First-principles data

formula, symmetry, system, functional, remark, result
rock-salt MgSe, Fm-3m, temperature: 300, hybrid DFT (HSE06), -, "lattice thermal cond. κ_latt ∥ c (T = 300 K, HSE06, Boltzmann eq.) 9.49 W/(m K)"
RbPbAsO₄, P2₁/m, -, "Meep, on r2SCAN+rVV10 with the gap of HSE06", -, efficiency of one zone of a flat lens at a wavelength of 365 nm 54.1 %
Sc6VO12, R-3, -, hybrid DFT (HSE06), -, calculated band gap 0.0 eV
TmCo4B, P6/mmm, -, DFT (r2SCAN), -, G 80 GPa; Young's modulus E 208 GPa
HgIn₄Te₃, I-42m, -, r2SCAN+rVV10, -, G 7 GPa; Young's modulus E 20 GPa
Y₅Zr₃N₈, R-3m, -, DFT (r2SCAN), -, "phonon-limited resistivity at 300 K along the most conductive direction (r2SCAN, with any spin-orbit correction) 14.77 μΩ cm; phonon-limited resistivity–density product at 300 K 95.8 μΩ cm g/cm³"
NaPb₂BiO₆, R3, "gap: HSE06, wavelength: 1899, pitch: 855, height: 948", "Meep, on r2SCAN with the gap of HSE06", -, efficiency of one zone of a flat lens at a wavelength of 1899 nm 57 %
orthorhombic LaYO₃, -, -, r2SCAN+rVV10, -, G 66 GPa; Young's modulus E 173 GPa
Mg2Si2Sb3P, C2, (31-1) surface, DFT (r2SCAN), may be polar, surface energy per unit area 0.7 J/m^2
BaSr₂Y₂Cu₂PtO₁₀, C2/m, "temperature: 300, grain: 20", Boltzmann equation in r2SCAN+U, without scattering by spins, "average lattice thermal conductivity at 300 K from the Boltzmann transport equation with r2SCAN+U 1.57 W/(m K); κ_lat along the lowest-conductivity axis (T = 300 K, BTE, r²SCAN+U) 1.33 W/(m K); ratio of κph along the most conductive direction to that along the least conductive (300 K, Boltzmann equation, r²SCAN+U) 1.32; orientationally averaged lattice contribution to the thermal conductivity for a crystallite size of 20 nm at 300 K (DFT+U, r2SCAN functional) 1.27 W/(m K)"
Cu₃SiO₅, C2/m, -, r2SCAN+U, -, calculated band gap 1.2 eV
MgCd2Te3, Imm2, -, hybrid DFT (HSE06), -, calculated band gap 2.1 eV
La3Pd4Ge4, Immm, -, DFT (r2SCAN), -, upshift of the highest-wavenumber Raman line at 1% compressive linear strain 11.4 cm^-1
KOsSi, P4/nmm, -, optB86b-vdW, -, mass per unit volume 6.23 g/cm^3; energy above the convex hull of competing phases 238 meV/atom; total DOS at the Fermi energy 0.55 per eV per atom
Cu2S, P43212, "temperature: 600, bands: hse06, carriers: electrons, doping: 19", perturbation theory (r2SCAN), -, AMSET input high-frequency relative permittivity 11.7
SnH₄, C2/c, -, optB86b-vdW, -, net magnetic moment μ 0.0 μ_B/atom
Ba₃Fe₂O₆, R-3, -, DFT (r2SCAN), -, mean atomic volume 18 Å3/atom
SrV₂(AsO₄)₂F₂, P1, -, r2SCAN+U, -, mean free path at which the normalized cumulative κph reaches 0.5 at 300 K in r²SCAN+U BTE calculations 26.3 nm; relative weight of four-phonon processes in the scattering of heat-conducting phonons at 300 K (r2SCAN+U Boltzmann transport) 8.2 %
Zr₅Sn₄, P6₃/mcm, -, r2SCAN+rVV10, -, mass per unit volume 7.76 g/cm^3; energy above the convex hull of competing phases -41 meV/atom; cohesive energy of the solid 5.52 eV/atom; total DOS at the Fermi energy 0.47 per eV per atom
Ti₂Nb₈Mo, C2/m, -, DFT (r2SCAN), -, net magnetic moment μ 0.0 μ_B/atom
Sc7Ir2Te2, Imm2, -, DFT (r2SCAN), -, net magnetic moment μ 0.0 μ_B/atom
rock-salt MnTe, Fm-3m, -, r2SCAN+rVV10, -, net magnetic moment μ 0.0 μ_B/atom
K₃Au₇, Cmmm, -, DFT (r2SCAN), -, G 15 GPa; Young's modulus E 42 GPa
AcHg₂, P6/mmm, -, DFT (r2SCAN), -, net magnetic moment μ 0.0 μ_B/atom